1. Al(CH3)3Br* → Al(CH3)3* + Br* on Al/Sc-terminated Al3Sc(111): r2SCAN+rVV10//rev-vdW-DF2 (remark: this method puts whole depositions too far uphill; an adsorbate has partly split) reaction energy relative to isolated adsorbed species, without coadsorbate interactions -0.45 eV
2. reaction Al(CH3CH(CH2)CH3)2(iPr-amd)* → Al(CH3CH(CH2)CH3)2* + iPr-amd* on Al/Co-terminated CoAl(110), iPr-amd: N,N'-diisopropylacetamidinate: rev-vdW-DF2 (remark: this method puts whole depositions too far uphill) reaction energy relative to isolated adsorbed species, without coadsorbate interactions -0.74 eV
3. Al(CH3)3* + RhCl(PF3)2* → Al(CH3)3Cl* + Rh(PF3)2* on Rh(111): rev-vdW-DF2 (remark: this method puts whole depositions too far uphill; a pose with a barely broken bond is lower) reaction energy relative to isolated adsorbed species, without coadsorbate interactions 1.27 eV
4. Mo(HBr)NBr* → MoNBr* + HBr* on the Mo/N-terminated β-Mo2N(001) surface: optB88-vdW//rev-vdW-DF2 (remark: this method puts whole depositions too far uphill) reaction energy relative to isolated adsorbed species, without coadsorbate interactions -0.19 eV
5. amorphous Y2O3, reaction Y-O + HF → Y-F + H-O of one molecule with one Y-O bond, mean over 3 typical bonds: PBE0-D3(BJ) on r2SCAN+rVV10 geometries (remark: the same calculation in r2SCAN+rVV10 missed its lab check on reaction energies; a learned potential made the glass; the search is unsure in glasses with a metal; at some sites the attacked bond doesn't fully break) ΔE_rxn (vs. free molecule + empty glass, negative = favourable) -0.96 eV
6. SiOCH, modeled as methylated amorphous SiO2 with 2.8 Si-CH3 and 1.4 OH per nm², reaction butanal → C4H8O(CH3)* (in which the surface's Si-C bond parts, with what it took from the surface in brackets), lateral cell area: 1.45 nm²: HSE06-D3(BJ)//r2SCAN+rVV10 (remark: not checked against measurements; one patch of a glass that a learned potential made; the slab may have a lower form) final-state energy with products adsorbed, relative to reactants at infinite separation -1.68 eV
7. amorphous Si2N2O functionalized with NH2 at 1.7/nm², OH at 3.4/nm² and NH at 3.4/nm², reaction O-H* + MoF6 → O-MoF5* + HF, lateral cell area: 1.18 nm²: HSE06-D3(BJ)//r2SCAN+rVV10 (remark: not checked against measurements; its edge-sharing tetrahedra may be unusually reactive; one patch of a glass that a learned potential made; the slab has a lower form) final-state energy with products adsorbed, relative to reactants at infinite separation -1.30 eV, energy of the separated products relative to the separated reactants -0.79 eV, by-product desorption energy 0.51 eV
8. reaction TiF4* + Si* → TiF3* + SiF* on Si-terminated C54-TiSi2(111): optB88-vdW//rev-vdW-DF2 (remark: this method puts whole depositions too far uphill; the surface itself rearranges) reaction energy relative to isolated adsorbed species, without coadsorbate interactions -0.21 eV